Relaxed structures from a DFT study of B on Be's site next to interstitial H in BeO (P63mc)

They can include metastable forms, forms that only their symmetry keeps from distorting, and reference structures, such as a clean host or a free molecule. Many lattices were held, and may come from another functional. Learned potentials proposed many of the starting structures, and made any amorphous part.

A supercell with the defect (1 B, 51 Be, 1 H and 52 O atoms), relaxed in r2SCAN:
105
Lattice="2.6907 -9.321 0 -9.4176 2.3303 0 0 -4.6605 -8.7411" pbc="T T T"
Be 0 -12.43 -8.739
Be -6.713 -10.097 -8.726
Be -4.028 -10.098 -8.731
Be -1.35 -10.095 -8.736
Be 1.351 -10.089 -8.733
Be -5.374 -7.761 -8.729
Be -2.694 -7.768 -8.739
Be -6.723 -5.432 -8.736
Be -1.348 -5.444 -8.737
Be -8.067 -3.111 -8.734
O 0.007 -12.435 -7.095
O -6.726 -10.1 -7.08
O -4.037 -10.102 -7.085
O -1.345 -10.111 -7.105
O 1.339 -10.095 -7.086
O -5.39 -7.764 -7.084
O -2.709 -7.764 -7.104
O -0.019 -7.776 -7.107
O -6.739 -5.439 -7.085
O -4.043 -5.435 -7.098
O -1.347 -5.444 -7.088
O -8.079 -3.119 -7.083
O -5.364 -3.105 -7.12
Be -2.686 -10.876 -6.557
Be -0.009 -10.878 -6.557
Be 1.307 -8.54 -6.588
Be -5.391 -6.212 -6.554
Be -2.703 -6.224 -6.559
Be -0.016 -6.249 -6.586
Be -6.703 -3.874 -6.58
Be -4.032 -3.886 -6.562
Be -1.343 -3.892 -6.553
Be -8.072 -1.562 -6.55
Be -1.372 -8.556 -6.515
Be -6.733 -8.541 -6.549
Be -4.043 -8.545 -6.548
O -6.641 -3.839 -4.962
O -0.008 -10.891 -4.909
O -1.465 -8.608 -4.948
O -6.754 -8.534 -4.898
O -4.081 -8.546 -4.905
O 1.261 -8.542 -4.917
O -0.038 -6.287 -4.916
O -5.4 -6.207 -4.898
O -2.709 -6.22 -4.91
O -4.017 -3.89 -4.909
O -1.337 -3.909 -4.902
O -8.079 -1.567 -4.897
O -5.389 -1.566 -4.91
Be -1.362 -10.068 -4.398
Be 1.303 -10.116 -4.364
Be -5.397 -7.765 -4.364
Be -2.683 -7.797 -4.396
Be -1.379 -5.466 -4.367
Be -4.037 -5.442 -4.371
Be -5.344 -3.089 -4.383
Be -2.687 -3.115 -4.374
Be -0.002 -3.112 -4.366
Be -6.724 -0.773 -4.376
Be -6.699 -5.385 -4.345
Be -8.011 -3.106 -4.347
B 0.536 -7.459 -4.166
H -7.96 -4.597 -3.754
O 0.005 -7.766 -2.781
O 1.345 -10.088 -2.717
O -5.377 -7.769 -2.711
O -2.692 -7.764 -2.726
O -6.663 -5.456 -2.658
O -4.019 -5.438 -2.717
O -1.333 -5.439 -2.722
O -5.371 -3.107 -2.717
O -2.685 -3.107 -2.721
O 0 -3.095 -2.716
O -8.054 -3.042 -2.661
O -6.717 -0.766 -2.719
O -4.034 -0.782 -2.727
Be -1.364 -8.557 -2.242
Be -4.029 -8.541 -2.19
Be -5.344 -6.226 -2.158
Be -2.684 -6.219 -2.189
Be -4.029 -3.886 -2.183
Be -1.344 -3.876 -2.186
Be -5.376 -1.551 -2.19
Be -2.698 -1.553 -2.188
Be -8.062 -1.515 -2.164
Be 0.004 -1.55 -2.183
Be 1.397 -8.568 -2.146
Be 0.008 -6.158 -2.149
Be -6.697 -3.869 -2.145
O -1.329 -8.539 -0.569
O 1.35 -8.543 -0.529
O -5.368 -6.22 -0.512
O -2.686 -6.211 -0.542
O 0.006 -6.214 -0.534
O -6.72 -3.88 -0.513
O -4.037 -3.885 -0.533
O -1.347 -3.885 -0.542
O -5.381 -1.55 -0.534
O -2.69 -1.552 -0.539
O -8.072 -1.539 -0.518
O -0.002 -1.549 -0.533
O -6.721 0.778 -0.534
Be -2.677 -7.764 -0.019
Be -0.011 -3.107 -0.001
Be -4.034 -0.771 -0.011

A supercell with the defect (1 B, 51 Be, 1 H and 52 O atoms), relaxed in HSE06:
105
Lattice="2.6907 -9.321 0 -9.4176 2.3303 0 0 -4.6605 -8.7411" pbc="T T T"
Be 0 -12.43 -8.739
Be -6.713 -10.097 -8.726
Be -4.028 -10.098 -8.731
Be -1.349 -10.095 -8.737
Be 1.35 -10.089 -8.733
Be -5.374 -7.761 -8.729
Be -2.694 -7.768 -8.74
Be -6.723 -5.432 -8.736
Be -1.348 -5.444 -8.737
Be -8.067 -3.112 -8.733
O 0.007 -12.434 -7.095
O -6.726 -10.1 -7.08
O -4.037 -10.102 -7.085
O -1.345 -10.111 -7.106
O 1.339 -10.095 -7.085
O -5.39 -7.764 -7.084
O -2.71 -7.764 -7.105
O -0.02 -7.776 -7.106
O -6.739 -5.439 -7.085
O -4.043 -5.434 -7.098
O -1.347 -5.444 -7.088
O -8.079 -3.119 -7.083
O -5.364 -3.105 -7.12
Be -2.686 -10.877 -6.557
Be -0.01 -10.878 -6.557
Be 1.307 -8.539 -6.586
Be -5.391 -6.211 -6.553
Be -2.703 -6.224 -6.559
Be -0.015 -6.248 -6.584
Be -6.703 -3.874 -6.581
Be -4.032 -3.886 -6.562
Be -1.343 -3.892 -6.553
Be -1.374 -8.558 -6.518
Be -6.733 -8.541 -6.549
Be -4.043 -8.545 -6.549
Be -8.071 -1.562 -6.55
O -1.468 -8.61 -4.95
O -6.642 -3.84 -4.961
O -0.008 -10.891 -4.909
O -6.755 -8.534 -4.898
O -4.082 -8.546 -4.906
O 1.262 -8.538 -4.913
O -0.033 -6.288 -4.913
O -5.4 -6.207 -4.898
O -2.709 -6.22 -4.911
O -4.017 -3.89 -4.909
O -1.337 -3.909 -4.902
O -8.079 -1.567 -4.897
O -5.39 -1.567 -4.911
Be -1.364 -10.07 -4.398
Be 1.303 -10.114 -4.364
Be -5.398 -7.765 -4.364
Be -2.687 -7.798 -4.397
Be -1.377 -5.466 -4.367
Be -4.037 -5.442 -4.371
Be -5.344 -3.091 -4.382
Be -2.686 -3.116 -4.374
Be -0.002 -3.112 -4.366
Be -6.725 -0.774 -4.376
Be -6.702 -5.385 -4.345
Be -8.012 -3.108 -4.347
B 0.538 -7.457 -4.164
H -7.956 -4.594 -3.745
O 0.008 -7.764 -2.784
O 1.345 -10.088 -2.717
O -5.377 -7.769 -2.71
O -2.692 -7.764 -2.727
O -6.663 -5.456 -2.657
O -4.019 -5.438 -2.717
O -1.332 -5.439 -2.722
O -5.37 -3.107 -2.717
O -2.684 -3.107 -2.722
O 0 -3.095 -2.716
O -8.054 -3.043 -2.661
O -6.718 -0.766 -2.718
O -4.034 -0.782 -2.727
Be -1.363 -8.557 -2.243
Be -4.029 -8.541 -2.189
Be -5.343 -6.226 -2.158
Be -2.684 -6.219 -2.189
Be 0.009 -6.159 -2.151
Be -4.028 -3.886 -2.183
Be -1.344 -3.877 -2.187
Be -5.376 -1.55 -2.19
Be -2.697 -1.553 -2.188
Be -8.062 -1.514 -2.163
Be 0.004 -1.549 -2.183
Be 1.396 -8.566 -2.147
Be -6.698 -3.869 -2.145
O -1.329 -8.539 -0.571
O 1.35 -8.543 -0.529
O -5.368 -6.22 -0.512
O -2.686 -6.211 -0.543
O 0.006 -6.215 -0.535
O -6.72 -3.88 -0.512
O -4.037 -3.885 -0.534
O -1.348 -3.885 -0.543
O -5.381 -1.55 -0.534
O -2.69 -1.552 -0.539
O -8.072 -1.54 -0.518
O -0.002 -1.549 -0.533
O -6.721 0.778 -0.534
Be -2.677 -7.764 -0.02
Be -0.011 -3.107 -0.001
Be -4.034 -0.771 -0.011

A supercell with the defect (1 B, 51 Be, 1 H and 52 O atoms), relaxed in PBEsol:
105
Lattice="2.6907 -9.321 0 -9.4176 2.3303 0 0 -4.6605 -8.7411" pbc="T T T"
Be 0 -12.43 -8.738
Be -6.714 -10.097 -8.727
Be -4.027 -10.098 -8.731
Be -1.348 -10.094 -8.736
Be 1.35 -10.089 -8.734
Be -5.373 -7.762 -8.729
Be -2.693 -7.769 -8.74
Be -6.723 -5.433 -8.736
Be -1.349 -5.442 -8.737
Be -8.068 -3.112 -8.734
O 0.007 -12.434 -7.094
O -6.725 -10.1 -7.08
O -4.036 -10.102 -7.085
O -1.344 -10.107 -7.104
O 1.341 -10.096 -7.086
O -5.388 -7.765 -7.084
O -2.706 -7.765 -7.103
O -0.019 -7.775 -7.108
O -6.738 -5.439 -7.086
O -4.043 -5.434 -7.098
O -1.348 -5.443 -7.089
O -8.079 -3.118 -7.083
O -5.363 -3.103 -7.12
Be -2.685 -10.875 -6.556
Be -0.009 -10.877 -6.556
Be 1.309 -8.541 -6.588
Be -5.39 -6.211 -6.552
Be -2.703 -6.223 -6.558
Be -0.016 -6.246 -6.586
Be -6.703 -3.873 -6.582
Be -4.033 -3.885 -6.561
Be -1.343 -3.891 -6.553
Be -1.367 -8.554 -6.516
Be -6.731 -8.542 -6.55
Be -4.041 -8.545 -6.548
Be -8.071 -1.562 -6.549
O -6.644 -3.839 -4.963
O -0.008 -10.892 -4.909
O -1.443 -8.596 -4.939
O -6.753 -8.534 -4.899
O -4.076 -8.545 -4.905
O 1.262 -8.545 -4.92
O -0.039 -6.284 -4.919
O -5.402 -6.207 -4.899
O -2.711 -6.22 -4.91
O -4.018 -3.89 -4.909
O -1.336 -3.909 -4.902
O -8.078 -1.567 -4.898
O -5.387 -1.563 -4.91
Be -1.358 -10.069 -4.394
Be 1.306 -10.116 -4.365
Be -5.396 -7.764 -4.364
Be -2.683 -7.794 -4.393
Be -1.379 -5.464 -4.368
Be -4.041 -5.442 -4.371
Be -5.344 -3.09 -4.38
Be -2.686 -3.117 -4.373
Be -0.001 -3.111 -4.367
Be -6.724 -0.774 -4.376
Be -6.711 -5.387 -4.347
Be -8.018 -3.114 -4.349
B 0.521 -7.468 -4.171
H -7.96 -4.597 -3.741
O 0.002 -7.767 -2.778
O 1.344 -10.088 -2.718
O -5.378 -7.769 -2.711
O -2.694 -7.763 -2.726
O -6.665 -5.456 -2.658
O -4.02 -5.438 -2.718
O -1.333 -5.44 -2.723
O -5.371 -3.107 -2.718
O -2.685 -3.108 -2.722
O 0 -3.095 -2.716
O -8.055 -3.044 -2.662
O -6.717 -0.766 -2.719
O -4.034 -0.784 -2.727
Be -1.365 -8.558 -2.239
Be -4.029 -8.541 -2.189
Be -5.343 -6.227 -2.157
Be -2.684 -6.218 -2.189
Be 0.009 -6.163 -2.152
Be -4.029 -3.886 -2.183
Be -1.344 -3.878 -2.187
Be -5.377 -1.552 -2.189
Be -2.697 -1.554 -2.188
Be -8.063 -1.513 -2.163
Be 0.003 -1.548 -2.184
Be 1.392 -8.564 -2.148
Be -6.7 -3.87 -2.148
O -1.33 -8.539 -0.571
O 1.349 -8.542 -0.528
O -5.368 -6.22 -0.512
O -2.685 -6.21 -0.543
O 0.005 -6.215 -0.533
O -6.72 -3.88 -0.513
O -4.037 -3.885 -0.534
O -1.347 -3.885 -0.543
O -5.381 -1.551 -0.535
O -2.69 -1.552 -0.539
O -8.072 -1.54 -0.519
O -0.002 -1.549 -0.534
O -6.722 0.778 -0.534
Be -2.676 -7.764 -0.02
Be -0.011 -3.106 -0.002
Be -4.035 -0.771 -0.011

A supercell with the defect (1 B, 51 Be, 1 H and 52 O atoms), relaxed in RPBE:
105
Lattice="2.6907 -9.321 0 -9.4176 2.3303 0 0 -4.6605 -8.7411" pbc="T T T"
Be -0.001 -12.43 -8.738
Be -6.714 -10.097 -8.727
Be -4.027 -10.098 -8.731
Be -1.348 -10.094 -8.736
Be 1.35 -10.09 -8.734
Be -5.374 -7.762 -8.73
Be -2.693 -7.769 -8.74
Be -6.723 -5.433 -8.736
Be -1.349 -5.442 -8.737
Be -8.067 -3.112 -8.734
O 0.006 -12.434 -7.094
O -6.725 -10.1 -7.08
O -4.036 -10.102 -7.085
O -1.344 -10.107 -7.104
O 1.341 -10.097 -7.086
O -5.388 -7.765 -7.084
O -2.706 -7.765 -7.103
O -0.019 -7.775 -7.107
O -6.738 -5.439 -7.086
O -4.043 -5.434 -7.098
O -1.348 -5.443 -7.089
O -8.079 -3.118 -7.083
O -5.364 -3.104 -7.12
Be -2.685 -10.875 -6.556
Be -0.009 -10.877 -6.556
Be 1.309 -8.541 -6.59
Be -5.39 -6.212 -6.552
Be -2.703 -6.223 -6.559
Be -0.016 -6.246 -6.587
Be -6.704 -3.873 -6.582
Be -4.033 -3.885 -6.561
Be -1.344 -3.89 -6.553
Be -1.367 -8.554 -6.515
Be -6.731 -8.542 -6.55
Be -4.041 -8.545 -6.548
Be -8.071 -1.562 -6.549
O -6.644 -3.84 -4.962
O -0.008 -10.892 -4.909
O -1.441 -8.595 -4.938
O -6.752 -8.535 -4.899
O -4.076 -8.545 -4.905
O 1.264 -8.547 -4.92
O -0.04 -6.281 -4.92
O -5.403 -6.207 -4.898
O -2.711 -6.22 -4.91
O -4.018 -3.89 -4.909
O -1.337 -3.908 -4.902
O -8.079 -1.568 -4.897
O -5.387 -1.562 -4.91
Be -1.357 -10.068 -4.395
Be 1.306 -10.117 -4.365
Be -5.396 -7.764 -4.365
Be -2.682 -7.795 -4.394
Be -1.38 -5.463 -4.368
Be -4.041 -5.442 -4.371
Be -5.344 -3.09 -4.38
Be -2.686 -3.116 -4.374
Be -0.001 -3.112 -4.367
Be -6.724 -0.774 -4.376
Be -6.711 -5.387 -4.346
Be -8.017 -3.114 -4.349
B 0.524 -7.466 -4.17
H -7.964 -4.599 -3.747
O 0.001 -7.768 -2.775
O 1.344 -10.088 -2.718
O -5.377 -7.769 -2.711
O -2.693 -7.763 -2.726
O -6.665 -5.456 -2.658
O -4.02 -5.438 -2.718
O -1.333 -5.44 -2.723
O -5.371 -3.107 -2.718
O -2.685 -3.107 -2.722
O 0 -3.095 -2.716
O -8.055 -3.044 -2.662
O -6.717 -0.766 -2.719
O -4.034 -0.784 -2.727
Be -1.366 -8.559 -2.238
Be -4.029 -8.541 -2.189
Be -5.342 -6.227 -2.158
Be -2.684 -6.218 -2.189
Be 0.009 -6.163 -2.152
Be -4.029 -3.886 -2.183
Be -1.344 -3.878 -2.187
Be -5.377 -1.552 -2.189
Be -2.697 -1.554 -2.188
Be -8.063 -1.513 -2.164
Be 0.003 -1.548 -2.184
Be 1.393 -8.564 -2.148
Be -6.701 -3.871 -2.149
O -1.33 -8.54 -0.57
O 1.349 -8.542 -0.528
O -5.368 -6.22 -0.512
O -2.685 -6.21 -0.543
O 0.005 -6.215 -0.533
O -6.72 -3.88 -0.513
O -4.037 -3.885 -0.534
O -1.347 -3.885 -0.543
O -5.381 -1.551 -0.535
O -2.69 -1.552 -0.539
O -8.072 -1.54 -0.519
O -0.002 -1.548 -0.534
O -6.721 0.778 -0.534
Be -2.677 -7.764 -0.019
Be -0.011 -3.106 -0.003
Be -4.035 -0.772 -0.01
